When the (211) face of InBi intermetallic (space group P4/mmm) is calculated with PBEsol, the work function is 4.0 eV.
We ran r²SCAN on the (001) face of ZrCdTl6 intermetallic (space group P4/mmm) and found that its work function is 3.6 eV.
When the (112) face of ZrNb12N (zirconium niobium nitride) (space group I4/mmm) is calculated with r²SCAN, the work function is 4.2 eV.
We ran r²SCAN on the (111) face of Fe2CoRh intermetallic (space group Pmma) and found that its work function is 4.5 eV.
When δ-AuSn(11-22) surface (space group P63/mmc) is calculated with r²SCAN, the work function is 4.4 eV.
When the (11-20) surface of Sc4Zr2Tc3Al3 (space group P-3m1) is calculated with r²SCAN, the work function is 3.9 eV.
When the (21-30) face of RaZrSe3 (radium zirconium selenide) (space group P63/mmc) is calculated with r2SCAN+rVV10, the work function is 5.0 eV.
We ran r²SCAN on the (102) face of LaPt2Si2 (lanthanum platinum silicide) (space group I4/mmm) and found that its work function is 4.1 eV.
We ran r2SCAN+rVV10 on the (150) surface of Sc3GeTe2 (space group Immm) and found that its work function is 3.6 eV.
We ran r²SCAN on the (02-21) surface of SnGe (space group R-3m) and found that its work function is 4.6 eV.
We ran r²SCAN on the (110) face of Ag3Au3In intermetallic (space group Imm2) and found that its work function is 4.6 eV.
When Ge2Te3(0001) surface (space group R-3m) is calculated with r²SCAN, the work function is 5.0 eV.
When the (010) surface of Sr6Ge5N2 (space group Pmmn) is calculated with r2SCAN+rVV10, the work function is 3.2 eV.
When the (10-11) face of Pd3RuO8 (palladium ruthenium oxide) (space group R-3m) is calculated with r²SCAN, the work function is 5.2 eV.
We ran r²SCAN on the (110) surface of NiGa4Al5 (space group P4/mmm) (no spin) and found that its work function is 4.4 eV.
We ran r²SCAN on the (10-12) face of PdHg intermetallic (space group P63/mmc) and found that its work function is 4.7 eV.
When the (331) face of LiNiAl2 intermetallic (space group Fm-3m) (spin-unpolarized) is calculated with r²SCAN, the work function is 3.6 eV.
We ran r²SCAN on the (0001) surface of Ti3V2Sn3 (space group P63/mcm) and found that its work function is 4.1 eV.
We ran r²SCAN on the (10-10) face of Cu5Zn3FeS9 (copper zinc iron sulfide) (space group P31m) and found that its work function is 6.0 eV.
We ran r²SCAN on the (331) face of NiSi2 (nickel silicide) (space group Fm-3m) (spin-unpolarized) and found that its work function is 4.8 eV. In the lab, NiSi2 (Fm-3m) shows a work function of 5.03 eV.
We ran PBEsol on the (211) face of Zr2N (zirconium nitride) (space group P42/mnm) and found that its work function is 3.2 eV.
When the (01-14) surface of AgZn7Al4 (space group P-3m1) is calculated with r²SCAN, the work function is 4.2 eV.
When the (102) face of Pd2AgZn intermetallic (space group P4/mmm) is calculated with r²SCAN, the work function is 4.6 eV.
When the (24-1) face of Ta2W3Si10 (tantalum tungsten silicide) (space group C2/m) is calculated with r²SCAN, the work function is 4.4 eV.